Calculated properties

Cu₂O (P2₁/m), holes by HSE06 + SOC → peak thermoelectric power factor per relaxation time at 300 K for a thermopower magnitude of 100 μV/K or more 3.8 ×10¹⁰ W/(m K² s), peak thermoelectric power factor per relaxation time at 600 K for a thermopower magnitude of 100 μV/K or more 13 ×10¹⁰ W/(m K² s)
Bi₂Ge₂S₅ (P3̄m1), holes by r2SCAN + SOC (remark: The undoped crystal's own electrons and holes change the coefficient by 10 μV/K or more up to 10¹⁹ per cm³ at 600 K and up to 10²⁰ at 900 K, and the second set's often at heavier doping and lower temperature too. Those values hang on the gap, and on giving electrons and holes the same relaxation time. r2SCAN usually makes a gap too narrow. HSE06 gives these bands a gap of 0.62 eV) → peak relaxation-time-normalized power factor at 900 K 56 ×10¹⁰ W/(m K² s)
Li2B6O9F2 (Cc), holes by r2SCAN + SOC (remark: The holes are so heavy that they may hop rather than move in bands, which the calculation assumes) → peak relaxation-time-normalized power factor at 300 K 6.8 ×10¹⁰ W/(m K² s), peak relaxation-time-normalized power factor at 600 K 6.8 ×10¹⁰ W/(m K² s), peak relaxation-time-normalized power factor at 900 K 6.2 ×10¹⁰ W/(m K² s)
Ba₃SrTa₂O₉ (P6₃/m), n-type conduction by r2SCAN + SOC → peak relaxation-time-normalized power factor at 900 K 15 ×10¹⁰ W/(m K² s)
CaSb₂Te₄ (R3̄m), n-type conduction by r2SCAN + SOC (remark: The undoped crystal's own electrons and holes change the coefficient by 10 μV/K or more up to 10¹⁸ per cm³ at 600 K and up to 10¹⁹ at 900 K, and the second set's often at heavier doping and lower temperature too. Those values hang on the gap, and on giving electrons and holes the same relaxation time. r2SCAN usually makes a gap too narrow. HSE06 gives these bands a gap of 0.53 eV) → peak thermoelectric power factor per relaxation time at 600 K for a thermopower magnitude of 100 μV/K or more 7.6 ×10¹⁰ W/(m K² s), peak thermoelectric power factor per relaxation time at 900 K for a thermopower magnitude of 100 μV/K or more 21 ×10¹⁰ W/(m K² s)
As₂Te₂S (R3̄m), n-type conduction by r2SCAN + SOC (remark: The undoped crystal's own electrons and holes change the coefficient by 10 μV/K or more up to 10¹⁸ per cm³ at 600 K and up to 10¹⁹ at 900 K, and the second set's often at heavier doping and lower temperature too. Those values hang on the gap, and on giving electrons and holes the same relaxation time. r2SCAN usually makes a gap too narrow. HSE06 gives these bands a gap of 0.81 eV) → peak thermoelectric power factor per relaxation time at 600 K for a thermopower magnitude of 100 μV/K or more 56 ×10¹⁰ W/(m K² s)
4H-Ge, holes by HSE06 + SOC → peak thermoelectric power factor per relaxation time at 300 K for a thermopower magnitude of 100 μV/K or more 3.4 ×10¹⁰ W/(m K² s), peak thermoelectric power factor per relaxation time at 600 K for a thermopower magnitude of 100 μV/K or more 11 ×10¹⁰ W/(m K² s), peak thermoelectric power factor per relaxation time at 900 K for a thermopower magnitude of 100 μV/K or more 25 ×10¹⁰ W/(m K² s)
TaMnFeGe (F4̄3m), n-type conduction by HSE06 + SOC → peak relaxation-time-normalized power factor at 300 K 6.9 ×10¹⁰ W/(m K² s), peak relaxation-time-normalized power factor at 600 K 18 ×10¹⁰ W/(m K² s), peak relaxation-time-normalized power factor at 900 K 30 ×10¹⁰ W/(m K² s)